We ran transition-state theory on rev-vdW-DF2//r²SCAN+rVV10 on the reaction Hf(NMe2)4 → Hf(NMe2)3* + NMe2* (Hf(NMe2)4 = tetrakis(dimethylamido)hafnium) at a full inhibitor layer of 1,3-diisopropylimidazol-2-ylidene (bound by IiPr → IiPr*; 1.3 per nm²) on bare Cu(111) (1.48 nm² cell, gas at 10 Pa) (remark: not checked against measurements; an unconfirmed saddle; the inhibitors move aside, over an unknown barrier; the product can fall back, so it assumes a further step that takes 1 s; with estimated vibrations) and found that its log₁₀ of the net reaction rate per surface site (s⁻¹) at 150 °C, side reactions ignored is -34.7, its log₁₀ of the net reaction rate per surface site (s⁻¹) at 250 °C, side reactions ignored is -31.6 and its log₁₀ of the net reaction rate per surface site (s⁻¹) at 350 °C, side reactions ignored is -29.4.
We ran transition-state theory on r²SCAN+rVV10 on the reaction O-H* + Hf(NMe2)4 → O-Hf(NMe2)3* + HNMe2 (Hf(NMe2)4 = tetrakis(dimethylamido)hafnium) at a full inhibitor layer of 1,2,4-triazole (bound by triazole + OH* → C2H2N3* + H2O; 4.2 per nm²), less one molecule per cell, on amorphous HfO2 film surface with an areal OH density of 6.7/nm² (1.19 nm² cell, gas at 10 Pa) (remark: not checked against measurements; one patch of a glass that a learned potential made; the top may be a constrained point on the way into the layer; with estimated vibrations) and found that its log₁₀ of the net reaction rate per surface site (s⁻¹) at 150 °C, side reactions ignored is -1.2 and its log₁₀ of the net reaction rate per surface site (s⁻¹) at 250 °C, side reactions ignored is -2.4.
When the reaction C4H11O3Si* + H2 → Si(nBu)(OH)3 + H* at a full inhibitor layer of butyltrihydroxysilane (bound by Si(nBu)(OH)3 → SiC4H11O3* + ½ H2; 5.6 per nm²) on clean TiN(100) (1.78 nm² cell, gas at 10 Pa) is calculated with transition-state theory on rev-vdW-DF2//r²SCAN+rVV10 (remark: r2SCAN+rVV10 missed its lab check on layers' densities and losses; a higher saddle may lie on the way), the log₁₀ of the net reaction rate per surface site (s⁻¹) at 150 °C, side reactions ignored is -31.7, the log₁₀ of the net reaction rate per surface site (s⁻¹) at 250 °C, side reactions ignored is -25.0, the log₁₀ of the net reaction rate per surface site (s⁻¹) at 350 °C, side reactions ignored is -20.5 and the log₁₀ of the net reaction rate per surface site (s⁻¹) at 450 °C, side reactions ignored is -17.2.
When the reaction Hf(NMe2)4 → C8H23HfN4* + H* (by C-H scission, on the surface's metal atoms; Hf(NMe2)4 = tetrakis(dimethylamido)hafnium) at a full inhibitor layer of aniline (bound by aniline → C6H6N* + ½ H2; 3.5 per nm²) on W(110), with half a layer of O in threefold hollows (2×1) (1.70 nm² cell, gas at 10 Pa) is calculated with transition-state theory on r²SCAN+rVV10 (remark: not checked against measurements; a product has no bond to the surface, and might desorb; assumes that the H is carried off; with estimated vibrations), the log₁₀ of the net reaction rate per surface site (s⁻¹) at 150 °C, side reactions ignored is -20.9, the log₁₀ of the net reaction rate per surface site (s⁻¹) at 250 °C, side reactions ignored is -18.3 and the log₁₀ of the net reaction rate per surface site (s⁻¹) at 350 °C, side reactions ignored is -16.5.
We ran transition-state theory on HSE06-D3(BJ)//r²SCAN+rVV10 on the reaction Ge-H* + RuO4 → Ge-(RuO4·H)* on Si0.5Ge0.5(100) with Si-OH and Ge-H on every dimer, zigzagging between the two sides of the row (1.22 nm² cell, gas at 10 Pa) (remark: r2SCAN+rVV10 missed its lab check on sticking probabilities; a lower, reacted state exists; an electron probably moves on adsorption; its electronic state is in doubt; one random arrangement of the alloy) and found that its log₁₀ of the net reaction rate per surface site (s⁻¹) at 150 °C, side reactions ignored is 4.3, its log₁₀ of the net reaction rate per surface site (s⁻¹) at 250 °C, side reactions ignored is 4.2, its log₁₀ of the net reaction rate per surface site (s⁻¹) at 350 °C, side reactions ignored is 4.0 and its log₁₀ of the net reaction rate per surface site (s⁻¹) at 450 °C, side reactions ignored is 3.8.
When the reaction [C6H5O]* + Ru(tmm)(CO)3 → [C6H5O]Ru(tmm)(CO)2* + CO (Ru(tmm)(CO)3 = tricarbonyl(trimethylenemethane)ruthenium) at a full inhibitor layer of phenol (bound by phenol + OH* → C6H5O* + H2O; 4.1 per nm²) on amorphous SiO2 film surface with an areal OH density of 4.1/nm² (1.45 nm² cell, gas at 10 Pa) is calculated with transition-state theory on rev-vdW-DF2//r²SCAN+rVV10 (remark: not checked against measurements; from a constrained structure, not a true saddle; one patch of a glass that a learned potential made; the final products' energy is unknown; the slab has a lower form; with estimated vibrations), the log₁₀ of the net reaction rate per surface site (s⁻¹) at 150 °C, side reactions ignored is -52.9, the log₁₀ of the net reaction rate per surface site (s⁻¹) at 250 °C, side reactions ignored is -43.1 and the log₁₀ of the net reaction rate per surface site (s⁻¹) at 350 °C, side reactions ignored is -36.5.
When the reaction Ru(acac)2(CO)2 → Ru(acac)(CO)2* + acac* (Ru(acac)2(CO)2 = bis(acetylacetonato)dicarbonylruthenium) at a full inhibitor layer of acetic acid (bound by AcOH → C2H3O2* + ½ H2; 7.6 per nm²) on clean ruthenium (0001) surface (1.57 nm² cell, gas at 10 Pa) is calculated with transition-state theory on rev-vdW-DF2//r²SCAN+rVV10 (remark: not checked against measurements; a surface atom is drawn up, over an unknown barrier; from a constrained structure, not a true saddle; the final products' energy is unknown; with estimated vibrations), the log₁₀ of the net reaction rate per surface site (s⁻¹) at 150 °C, side reactions ignored is -88.0, the log₁₀ of the net reaction rate per surface site (s⁻¹) at 250 °C, side reactions ignored is -71.9 and the log₁₀ of the net reaction rate per surface site (s⁻¹) at 350 °C, side reactions ignored is -60.9.
We ran transition-state theory on r²SCAN+rVV10 on the reaction Mo(CO)6 → MoC6O6(NH2)* (in which the surface's Si-N bond parts, with what it took from the surface in brackets) on Si(100)-(2×1), with one NH2 and one H on each dimer, and every NH2 on the same side of the row (1.18 nm² cell, gas at 10 Pa) (remark: this method missed its lab check on sticking probabilities; the product can fall back, so it assumes a further step that takes 1 s; with estimated vibrations) and found that its log₁₀ of the net reaction rate per surface site (s⁻¹) at 150 °C, side reactions ignored is -13.2, its log₁₀ of the net reaction rate per surface site (s⁻¹) at 250 °C, side reactions ignored is -13.7, its log₁₀ of the net reaction rate per surface site (s⁻¹) at 350 °C, side reactions ignored is -14.0 and its log₁₀ of the net reaction rate per surface site (s⁻¹) at 450 °C, side reactions ignored is -14.2.